Calculated properties

ωB97M-V/SMD//B3LYP-D4 with no outer waters run on [Cu(CH₂N₅)₂(OH)(H₂O)₂]⁻ in aqueous solution, square pyramidal, doublet, ligand bound by 2 ring N; ligand, in any protonation state: 5-aminotetrazolate finished: WBI(Cu–N_ring) = 0.25, Wiberg index for the copper–hydroxide bond = 0.31, minimum Cu–water Wiberg bond order = 0.04, max Wiberg BO for Cu–aqua bonds = 0.13